{"compound": "tetragonal LaPdIn4Ga2", "space_group": "P4/mmm", "system": "neutral C at an interstitial site, 32-atom supercell", "method": "HSE06", "density of states within about 0.4 eV of the Fermi level [states/eV per atom]": 0.275}
{"compound": "TiTaN", "space_group": "P3m1", "system": "O substituting for N, 1 in 9", "method": "r2SCAN", "substitution energy [eV]": -0.88}
{"compound": "stannite-type Cu2ZnSiTe4", "system": "substitutional Hg on the Cu site, dopant: Hg, 10%", "method": "r2SCAN", "theoretical widest gap near the Fermi level [eV]": 0.434, "theoretical gap between filled and empty levels [eV]": 0.000, "lab value": "undoped Cu2ZnSiTe4 (tetragonal, I-42m): band gap 1.47 eV"}
{"compound": "HHgOF", "space_group": "P212121", "system": "Sb substituting for Hg, 1 in 8", "method": "rev-vdW-DF2", "remark": "doubtful: it includes the strain energy of another functional's geometry", "substitution energy [eV]": -1.30}
{"compound": "Sr2CuSi2O7", "space_group": "P-421m", "method": "r2SCAN", "elastic constant C44 [GPa]": 36.39, "largest spin moment on one atom [μB]": 0.708, "Poisson's ratio (Hill average)": 0.303, "longitudinal speed of sound in a polycrystal [km/s]": 6.188, "transverse speed of sound in a polycrystal [km/s]": 3.288, "elastic Debye temperature [K]": 455.1}
{"compound": "(100)-oriented triclinic VO2 surface", "space_group": "P-1", "system": "film thickness 4.6 Å", "method": "PBEsol", "ionization potential [eV]": 4.78}
{"compound": "(110)-oriented monoclinic ScAg8Zn2 surface", "space_group": "C2/m", "system": "film thickness 4.0 Å", "method": "LDA", "density of states within about 0.2 eV of the Fermi level [states/eV per atom]": 0.509}
{"compound": "rhombohedral SrBi2Al2O7", "space_group": "R32", "system": "neutral Bi vacancy defect, 48-atom cell, μi = μi(pure element)", "method": "HSE06", "formation energy [eV]": 7.27}
{"compound": "(10-10)-oriented hexagonal YPd2Si surface", "space_group": "P63/mmc", "system": "film thickness 3.7 Å", "method": "PBEsol+DMFT", "largest lasting moment of a d shell in the paramagnet [μB]": 0.023, "largest instantaneous moment of a d shell [μB]": 0.718, "mass enhancement of the quasiparticles": 1.013}
{"compound": "orthorhombic BeCd3O4", "space_group": "Pmn21", "system": "substitutional Cu on the Cd site (site 2 of 2), 1-in-12 replacement", "method": "SCAN0", "theoretical widest gap near the Fermi level [eV]": 2.832, "theoretical gap between filled and empty levels [eV]": 2.832, "net spin moment of the cell [μB]": 1, "largest spin moment on one atom [μB]": 0.823}
{"compound": "hexagonal Ti3AlC2", "space_group": "P63/mmc", "system": "substitutional B on the C site, 1-in-16 replacement", "method": "r2SCAN+SOC", "density of states within about 0.4 eV of the Fermi level [states/eV per atom]": 0.305}
{"compound": "orthorhombic Cs2NaLiTeSe", "space_group": "I212121", "method": "PBEsol", "mean electron effective mass [electron masses]": 0.24}